First-principles data

crystal  case  theory  remark  result
fluorine-on-oxygen substitutional defect in InGaZnO4 (amorphous, 3 K/ps cooling)  Fermi level at the conduction band edge, reference states ½F2 and ½O2, oxygen site with original nearest neighbors Zn (1.99 Å) and In (2.03, 2.05 Å)  HISS  a learned potential made the glass; not checked against measurements; one site in one model  defect formation energy, q = +1 -0.45 eV
adsorbed CH3C on Co/Si-terminated CoSi2(110)  -  r²SCAN+rVV10//rev-vdW-DF2  the same calculation in rev-vdW-DF2 missed its lab check  formation energy w.r.t. CH4(g) + H2(g) 1.64 eV